Computed values

crystal, system, theory, result
gas-phase protolysis CoCp2 + HI → CoCpI + CpH, -, ωB97X-D3(BJ), length of the newly formed Co–I bond in the first product 2.43 Å; Mayer bond order (MBO) of the newly formed Co–I bond in the first product 1.13; partial atomic charge (Hirshfeld) on Co in product 1 0.26 e; length of the newly formed H–C bond in the second product 1.11 Å; Mayer bond order of the second product's new hydrogen–carbon bond 0.92
protolytic elimination of HCl from CoCl2 + HI to form CoClI in the gas phase, -, ωB97X-D3(BJ), length of the newly formed Co–I bond in the first product 2.40 Å; Mayer bond order (MBO) of the newly formed Co–I bond in the first product 1.27; partial atomic charge (Hirshfeld) on Co in product 1 0.38 e; length of the newly formed H–Cl bond in the second product 1.28 Å; Mayer bond order of the second product's new hydrogen–chlorine bond 0.99
gaseous CoI(CO)2, name: dicarbonyliodocobalt, ωB97X-D3(BJ), distance between the cobalt and iodine atoms 2.449 Å; center-to-ligand Co-C separation 1.901 Å; C-Co-C bond angle 103 deg; angle between the Co–C and Co–I bonds 129 deg